## cubic CaHg<sub>3</sub>Se<sub>4</sub> (space group P-43m)
r²SCAN+rVV10 results
density: 6.54 g/cm³
energy above competing phases: 136 meV/atom
cohesive energy: 2.54 eV/atom

## cubic Zn<sub>2</sub>V<sub>2</sub>O<sub>7</sub> (zinc pyrovanadate) (space group Fd-3m)
HSE06 results
calculated band gap: 2.48 eV